Relaxed structures from a DFT study of interstitial O at the As core of the perfect 60° dislocation in GaAs (F-43m)

They can include metastable forms and reference structures, such as a clean host or a free molecule. Learned potentials proposed many of the starting structures, and made any amorphous part.

The defect in the dipole's cell (As288Ga288O), relaxed in r2SCAN:
577
Lattice="18.9511 -19.7375 -0.8986 22.6495 19.7375 0.508 0 0 16.0337" pbc="T T T"
As 24.837 -0.431 -0.2
As 23.034 -3.709 0.038
Ga 18.357 -2.885 0.026
Ga 25.337 -2.868 0.035
As 16.124 -3.771 0.102
As 20.618 -16.859 0.174
Ga 16.119 -16.038 0.249
Ga 22.988 -16.009 0.158
As 23.184 -13.548 0.215
Ga 25.553 -12.752 0.245
As 25.608 -10.264 0.228
Ga 20.934 -9.456 0.221
As 20.886 -6.995 0.174
As 27.962 -6.916 0.216
Ga 16.284 -6.211 0.225
Ga 23.192 -6.173 0.154
As 30.342 -3.433 0.196
As 16.275 -13.585 0.314
Ga 18.58 -12.747 0.251
As 18.63 -10.292 0.262
Ga 27.959 -9.436 0.286
Ga 30.304 -5.992 0.282
Ga 14.079 -9.506 0.366
As 14.032 -7.09 0.364
Ga 11.652 -3.047 0.384
As 11.127 -0.677 0.377
As 11.786 -10.291 0.489
Ga 32.878 -2.737 0.491
Ga 9.47 -6.379 0.595
As 40.395 -0.439 0.625
As 7.156 -7.056 0.696
As 9.466 -3.995 0.7
As 33.504 -0.314 0.728
Ga 35.914 0.448 0.677
Ga 5.142 -2.862 0.826
As 36.456 2.872 0.822
Ga 34.443 7.042 0.943
As 5.661 -0.441 1.009
Ga 8.076 0.34 0.971
Ga 1.15 0.447 0.982
Ga 32.137 3.972 0.998
As 32.13 6.36 1.046
As 8.791 2.739 1.12
As 29.903 3.112 1.138
Ga 29.81 10.274 1.143
Ga 27.558 7.074 1.232
As 27.517 9.494 1.243
Ga 11.336 3.432 1.341
As 11.3 5.99 1.305
As 13.65 9.429 1.297
Ga 22.963 10.275 1.343
Ga 25.319 13.582 1.315
Ga 25.445 3.743 1.417
As 18.393 6.144 1.431
As 25.31 6.187 1.352
Ga 13.641 6.897 1.362
Ga 20.7 6.975 1.413
As 20.66 9.437 1.377
Ga 15.992 10.259 1.36
As 23.017 12.733 1.364
As 16.058 12.752 1.356
Ga 18.416 13.551 1.39
As 18.611 16.017 1.443
As 25.481 16.035 1.383
Ga 20.982 16.859 1.439
As 16.225 2.825 1.544
As 23.211 2.859 1.522
Ga 18.537 3.678 1.535
As 14.477 -0.58 1.604
Ga 16.697 0.379 1.722
As 21.371 -0.442 1.791
As 28.282 -0.356 1.786
Ga 23.627 0.422 1.759
As 19.535 -3.721 2.05
Ga 21.809 -2.883 2.01
As 26.615 -3.654 2.081
Ga 14.967 -2.963 2.093
Ga 28.959 -2.769 2.133
Ga 30.275 0.908 2.067
As 17.193 -16.887 2.24
Ga 19.526 -16.025 2.197
As 19.708 -13.568 2.247
Ga 22.037 -12.734 2.226
As 22.098 -10.269 2.226
Ga 24.429 -9.453 2.228
As 17.431 -7.021 2.232
As 24.398 -6.976 2.172
Ga 19.709 -6.176 2.17
Ga 26.724 -6.135 2.199
Ga 15.182 -12.73 2.334
As 29.115 -10.312 2.304
Ga 17.489 -9.467 2.271
As 31.477 -6.886 2.316
As 12.786 -3.923 2.336
As 15.201 -10.296 2.368
Ga 12.888 -6.327 2.381
Ga 10.637 -9.533 2.517
Ga 33.852 -6.124 2.456
As 34.014 -3.637 2.502
As 10.613 -7.136 2.569
Ga 36.448 -2.863 2.558
Ga 6.053 -6.232 2.72
Ga 8.4 -3.132 2.72
As 36.966 -0.431 2.671
Ga 39.347 0.418 2.655
As 6.109 -3.803 2.807
Ga 32.577 0.735 2.777
Ga 35.462 3.794 2.849
As 35.538 6.217 2.93
As 8.814 -0.732 3.043
As 2.188 -0.413 2.983
Ga 4.522 0.467 2.954
As 33.172 3.092 2.971
As 5.145 2.878 3.057
Ga 7.575 3.671 3.064
As 7.767 6.144 3.147
Ga 30.993 7.113 3.074
As 30.961 9.513 3.126
Ga 28.76 3.905 3.16
As 28.715 6.311 3.218
Ga 10.181 6.892 3.336
As 24.102 9.449 3.34
Ga 12.483 10.316 3.28
Ga 26.382 10.296 3.262
As 26.406 12.73 3.304
As 12.618 2.657 3.444
As 26.599 2.914 3.426
As 14.847 6.111 3.409
As 21.875 6.154 3.421
Ga 17.181 6.947 3.421
Ga 24.153 7.001 3.36
As 17.167 9.429 3.374
Ga 19.495 10.252 3.381
As 19.561 12.721 3.392
Ga 21.888 13.557 3.378
As 22.077 16.016 3.435
Ga 24.406 16.883 3.401
Ga 13.326 0.289 3.529
Ga 14.965 3.626 3.536
Ga 22.035 3.699 3.51
As 19.762 2.851 3.556
Ga 27.051 0.5 3.736
As 11.141 -0.874 3.846
As 17.898 -0.452 3.782
As 24.834 -0.433 3.8
Ga 20.16 0.407 3.756
As 23.027 -3.709 4.042
Ga 18.354 -2.882 4.032
Ga 25.331 -2.869 4.041
As 16.122 -3.768 4.113
As 20.628 -16.861 4.197
Ga 23 -16.019 4.189
As 23.184 -13.556 4.231
As 25.611 -10.272 4.241
Ga 20.933 -9.455 4.229
As 20.883 -6.994 4.18
As 27.961 -6.915 4.227
Ga 16.276 -6.206 4.236
Ga 23.19 -6.172 4.16
As 30.342 -3.432 4.207
Ga 16.119 -16.038 4.259
As 16.276 -13.585 4.32
Ga 25.55 -12.766 4.25
Ga 18.581 -12.744 4.26
As 18.629 -10.289 4.269
Ga 27.961 -9.435 4.291
Ga 30.304 -5.991 4.29
Ga 14.07 -9.477 4.389
As 14.013 -7.052 4.401
Ga 11.648 -3.215 4.359
As 11.783 -10.279 4.507
Ga 32.878 -2.737 4.5
Ga 9.459 -6.411 4.601
As 7.145 -7.065 4.702
As 9.433 -4.026 4.676
As 40.418 -0.44 4.654
As 33.503 -0.315 4.738
Ga 35.912 0.447 4.689
Ga 5.125 -2.88 4.836
As 36.457 2.87 4.833
As 5.486 -0.439 4.963
Ga 1.184 0.443 5.033
Ga 7.78 0.401 4.968
Ga 32.138 3.976 5.008
Ga 34.443 7.051 4.957
As 8.615 2.742 5.09
As 29.902 3.117 5.148
As 32.13 6.366 5.057
Ga 27.557 7.073 5.24
Ga 29.805 10.267 5.152
As 11.302 5.867 5.28
As 13.654 9.44 5.301
As 27.514 9.491 5.251
Ga 25.316 13.579 5.326
Ga 25.445 3.744 5.424
As 18.395 6.142 5.436
As 25.31 6.187 5.36
Ga 13.541 6.908 5.364
Ga 20.701 6.976 5.421
As 20.66 9.437 5.386
Ga 15.989 10.265 5.368
Ga 22.964 10.275 5.353
As 23.015 12.731 5.374
As 16.062 12.757 5.365
Ga 18.418 13.554 5.4
As 25.468 16.03 5.396
Ga 11.158 2.488 5.466
As 16.257 2.81 5.549
As 23.213 2.86 5.528
Ga 18.554 3.68 5.539
As 18.617 16.019 5.456
Ga 20.989 16.861 5.457
As 14.417 -0.533 5.745
As 21.381 -0.443 5.788
As 28.278 -0.354 5.793
Ga 16.672 0.36 5.756
Ga 23.633 0.423 5.761
Ga 21.806 -2.883 6.017
As 19.531 -3.718 6.058
As 26.612 -3.653 6.089
Ga 14.952 -2.93 6.083
Ga 28.956 -2.767 6.14
As 11.027 0.019 6.058
Ga 30.271 0.912 6.074
Ga 19.527 -16.022 6.213
Ga 22.038 -12.733 6.238
As 22.097 -10.268 6.235
Ga 24.429 -9.452 6.234
As 17.43 -7.019 6.239
As 24.395 -6.975 6.18
Ga 19.708 -6.173 6.175
Ga 26.722 -6.133 6.207
As 17.193 -16.885 6.251
As 19.708 -13.565 6.258
Ga 15.183 -12.732 6.338
As 29.116 -10.308 6.319
Ga 17.49 -9.463 6.278
As 31.478 -6.883 6.326
As 15.205 -10.299 6.37
Ga 12.865 -6.233 6.418
As 12.748 -3.807 6.417
Ga 10.639 -9.504 6.535
Ga 33.853 -6.122 6.464
As 34.015 -3.635 6.511
As 10.613 -7.099 6.591
Ga 36.449 -2.862 6.568
Ga 6.079 -6.195 6.731
Ga 8.49 -3.078 6.712
As 36.967 -0.431 6.682
Ga 39.347 0.42 6.669
As 6.178 -3.759 6.805
As 8.851 -0.642 6.84
Ga 32.573 0.735 6.785
Ga 35.461 3.794 6.857
As 35.539 6.216 6.937
As 2.255 -0.416 7.036
As 33.171 3.092 6.98
Ga 4.631 0.444 7.066
As 5.166 2.871 7.099
Ga 7.594 3.659 7.134
Ga 30.996 7.126 7.085
As 30.967 9.53 7.137
Ga 28.76 3.913 7.169
As 7.769 6.137 7.161
As 28.719 6.321 7.227
Ga 10.181 6.896 7.176
As 24.115 9.461 7.348
Ga 12.484 10.321 7.275
Ga 26.395 10.313 7.272
As 26.431 12.75 7.312
As 26.6 2.92 7.435
As 14.844 6.077 7.373
As 21.884 6.163 7.428
Ga 17.172 6.936 7.422
Ga 24.161 7.012 7.368
As 17.166 9.423 7.377
Ga 19.495 10.251 7.389
As 19.564 12.721 7.401
Ga 21.893 13.559 7.391
Ga 24.422 16.888 7.427
As 12.692 2.527 7.529
Ga 14.981 3.575 7.52
Ga 22.047 3.708 7.518
As 22.09 16.018 7.451
As 19.778 2.857 7.563
Ga 27.05 0.504 7.745
As 17.938 -0.447 7.787
As 24.832 -0.429 7.809
Ga 13.088 -0.005 7.821
Ga 20.189 0.412 7.754
As 23.026 -3.707 8.049
Ga 18.345 -2.884 8.043
Ga 25.331 -2.866 8.049
As 16.106 -3.756 8.121
As 20.628 -16.86 8.211
Ga 23.002 -16.018 8.209
As 23.189 -13.554 8.241
Ga 20.933 -9.452 8.236
As 20.881 -6.991 8.187
As 27.961 -6.915 8.238
Ga 16.278 -6.192 8.24
Ga 23.189 -6.171 8.168
As 30.34 -3.432 8.215
Ga 16.118 -16.035 8.268
As 16.276 -13.582 8.328
Ga 25.557 -12.76 8.256
Ga 18.58 -12.741 8.269
As 18.628 -10.286 8.277
As 25.609 -10.269 8.251
Ga 27.957 -9.435 8.297
Ga 30.303 -5.99 8.299
Ga 14.073 -9.479 8.383
As 14.019 -7.057 8.388
As 11.786 -10.279 8.511
Ga 11.754 -2.878 8.503
Ga 32.876 -2.737 8.508
Ga 9.512 -6.255 8.613
O 11.829 -1.081 8.629
As 7.201 -6.992 8.713
As 9.541 -3.839 8.71
As 40.42 -0.438 8.664
As 33.501 -0.315 8.746
Ga 35.909 0.448 8.697
Ga 5.203 -2.844 8.844
As 36.456 2.871 8.841
As 5.829 -0.436 9.005
Ga 1.188 0.441 9.046
Ga 8.309 0.39 9.003
Ga 32.136 3.977 9.015
Ga 34.443 7.051 8.962
As 8.846 2.802 9.121
As 32.131 6.366 9.064
As 29.901 3.119 9.155
Ga 27.57 7.098 9.248
Ga 29.834 10.326 9.162
As 11.314 6.027 9.273
As 13.657 9.437 9.301
As 27.541 9.524 9.259
Ga 25.339 13.597 9.334
Ga 11.394 3.501 9.358
Ga 25.453 3.756 9.434
As 18.408 6.158 9.439
As 25.322 6.203 9.368
Ga 13.658 6.91 9.361
Ga 20.712 6.989 9.426
As 20.671 9.449 9.392
Ga 15.997 10.266 9.371
Ga 22.975 10.287 9.36
As 23.034 12.744 9.382
As 16.062 12.757 9.371
Ga 18.421 13.554 9.407
As 25.527 16.05 9.401
As 23.22 2.869 9.538
Ga 18.581 3.698 9.546
As 18.618 16.02 9.464
Ga 20.991 16.862 9.466
As 16.294 2.83 9.551
As 14.622 -0.571 9.742
As 21.384 -0.435 9.804
As 28.277 -0.353 9.801
Ga 16.794 0.4 9.782
Ga 23.636 0.429 9.773
Ga 21.809 -2.877 10.025
As 19.535 -3.717 10.064
As 26.612 -3.653 10.097
Ga 28.955 -2.767 10.149
Ga 30.269 0.913 10.08
Ga 19.524 -16.019 10.22
Ga 22.039 -12.731 10.245
As 22.096 -10.266 10.243
Ga 24.427 -9.451 10.244
As 17.429 -7.014 10.245
As 24.395 -6.974 10.188
Ga 19.708 -6.171 10.184
Ga 26.722 -6.134 10.217
Ga 14.997 -2.956 10.16
As 17.192 -16.884 10.258
As 19.709 -13.563 10.264
Ga 15.181 -12.727 10.344
As 29.119 -10.319 10.324
Ga 17.488 -9.459 10.284
As 31.477 -6.891 10.332
As 15.202 -10.293 10.374
Ga 12.896 -6.286 10.424
As 12.81 -3.887 10.428
Ga 10.636 -9.495 10.529
Ga 33.853 -6.125 10.471
As 34.012 -3.638 10.518
As 10.619 -7.092 10.583
Ga 36.446 -2.863 10.574
Ga 6.086 -6.189 10.742
As 36.963 -0.431 10.689
Ga 39.343 0.42 10.674
As 6.178 -3.757 10.833
Ga 8.477 -3.054 10.768
Ga 32.57 0.736 10.792
Ga 35.458 3.796 10.864
As 35.538 6.218 10.944
As 9.151 -0.708 11.029
As 2.314 -0.415 11.014
Ga 4.717 0.43 11.014
As 33.169 3.092 10.986
As 5.21 2.866 11.091
Ga 7.656 3.629 11.134
Ga 30.996 7.129 11.089
As 30.967 9.532 11.143
Ga 28.761 3.915 11.178
As 7.762 6.118 11.17
As 28.719 6.323 11.235
Ga 10.146 6.889 11.263
Ga 12.491 10.311 11.285
Ga 26.399 10.318 11.279
As 26.437 12.754 11.322
As 12.695 2.703 11.4
As 26.6 2.922 11.445
As 14.886 6.122 11.398
As 21.886 6.168 11.436
Ga 17.21 6.967 11.432
Ga 24.164 7.016 11.376
As 17.18 9.445 11.386
As 24.118 9.465 11.355
Ga 19.508 10.265 11.397
As 19.574 12.732 11.407
Ga 21.903 13.567 11.395
Ga 24.447 16.894 11.42
Ga 13.226 0.23 11.527
Ga 15.012 3.638 11.499
Ga 22.053 3.713 11.53
As 22.108 16.025 11.453
As 19.785 2.862 11.575
As 17.967 -0.445 11.824
As 24.835 -0.426 11.82
Ga 20.211 0.42 11.787
Ga 27.052 0.506 11.754
As 23.029 -3.705 12.057
Ga 18.376 -2.884 12.062
Ga 25.333 -2.864 12.058
As 20.641 -16.86 12.207
Ga 23.022 -16.026 12.199
As 23.19 -13.559 12.245
Ga 20.931 -9.45 12.243
As 20.883 -6.99 12.194
As 27.961 -6.923 12.245
Ga 23.19 -6.168 12.176
As 16.148 -3.774 12.163
As 30.339 -3.437 12.222
Ga 16.112 -16.035 12.271
As 16.275 -13.583 12.332
Ga 25.555 -12.766 12.27
Ga 18.578 -12.739 12.274
As 18.627 -10.285 12.281
As 25.609 -10.274 12.258
Ga 27.959 -9.446 12.311
Ga 16.291 -6.21 12.263
Ga 30.303 -5.998 12.307
Ga 14.078 -9.492 12.4
As 14.033 -7.074 12.41
Ga 11.682 -3.04 12.419
As 11.195 -0.663 12.404
As 11.784 -10.274 12.511
Ga 32.873 -2.74 12.515
Ga 9.479 -6.355 12.62
As 7.167 -7.04 12.723
As 9.486 -3.972 12.725
As 40.435 -0.437 12.656
Ga 35.901 0.447 12.701
As 33.494 -0.316 12.752
As 36.452 2.87 12.846
Ga 5.178 -2.849 12.862
As 5.749 -0.439 13.04
Ga 1.213 0.44 13.02
Ga 8.187 0.35 13.008
Ga 32.137 3.977 13.022
Ga 34.441 7.055 12.967
As 8.837 2.76 13.145
As 32.13 6.367 13.07
As 29.902 3.116 13.162
Ga 29.815 10.289 13.171
Ga 11.381 3.457 13.346
As 11.319 6.003 13.302
Ga 27.562 7.083 13.258
As 13.658 9.441 13.316
As 27.524 9.503 13.268
Ga 25.334 13.593 13.342
Ga 25.449 3.75 13.445
As 25.314 6.195 13.377
Ga 13.657 6.919 13.377
Ga 20.712 6.985 13.436
As 20.669 9.446 13.401
Ga 16.001 10.268 13.382
Ga 22.973 10.284 13.368
As 23.03 12.741 13.39
As 16.063 12.758 13.38
Ga 18.422 13.556 13.414
As 25.509 16.045 13.413
As 16.266 2.833 13.549
As 18.408 6.153 13.452
As 18.621 16.021 13.468
Ga 20.995 16.865 13.464
As 23.216 2.865 13.551
Ga 18.567 3.688 13.553
As 14.475 -0.541 13.665
As 21.398 -0.439 13.824
As 28.278 -0.354 13.81
Ga 16.705 0.389 13.758
Ga 23.645 0.429 13.789
Ga 21.821 -2.881 14.041
As 19.55 -3.721 14.083
As 26.613 -3.653 14.104
Ga 14.954 -2.935 14.128
Ga 30.27 0.912 14.094
Ga 19.521 -16.019 14.213
Ga 22.037 -12.729 14.247
As 22.095 -10.265 14.247
As 24.395 -6.973 14.195
Ga 19.716 -6.176 14.197
Ga 26.723 -6.134 14.223
Ga 28.957 -2.768 14.157
As 17.189 -16.883 14.259
As 19.707 -13.563 14.268
As 29.119 -10.327 14.338
Ga 17.494 -9.471 14.297
Ga 24.426 -9.449 14.25
As 17.442 -7.028 14.26
As 31.477 -6.893 14.343
Ga 15.184 -12.741 14.354
As 15.21 -10.311 14.384
Ga 12.882 -6.282 14.423
As 12.77 -3.871 14.409
Ga 10.64 -9.518 14.542
Ga 33.852 -6.127 14.481
As 34.012 -3.639 14.525
As 10.616 -7.119 14.597
Ga 36.446 -2.864 14.578
As 36.961 -0.431 14.689
Ga 39.339 0.421 14.662
Ga 6.071 -6.207 14.75
As 6.16 -3.775 14.842
Ga 8.463 -3.092 14.769
Ga 32.573 0.735 14.802
Ga 35.459 3.794 14.871
As 35.537 6.217 14.948
As 2.264 -0.415 15.025
Ga 4.642 0.441 15.024
As 33.17 3.091 14.994
As 9.06 -0.725 15.06
As 5.194 2.867 15.101
Ga 7.645 3.627 15.136
Ga 30.995 7.119 15.099
Ga 28.761 3.908 15.186
As 7.758 6.115 15.183
As 28.717 6.316 15.243
As 30.965 9.52 15.151
Ga 10.145 6.875 15.293
Ga 12.488 10.308 15.303
Ga 26.39 10.307 15.288
As 26.423 12.743 15.331
As 12.671 2.704 15.414
As 14.877 6.116 15.411
As 21.879 6.16 15.447
Ga 17.203 6.961 15.442
Ga 24.157 7.008 15.386
As 17.175 9.439 15.396
As 24.109 9.457 15.365
Ga 19.503 10.26 15.405
As 19.567 12.727 15.415
Ga 21.895 13.562 15.402
Ga 24.421 16.89 15.426
Ga 13.162 0.244 15.534
As 26.601 2.916 15.453
Ga 14.995 3.632 15.511
Ga 22.037 3.705 15.54
As 22.089 16.021 15.459
As 19.763 2.856 15.587
As 17.924 -0.449 15.8
Ga 20.179 0.413 15.78
Ga 27.054 0.502 15.766
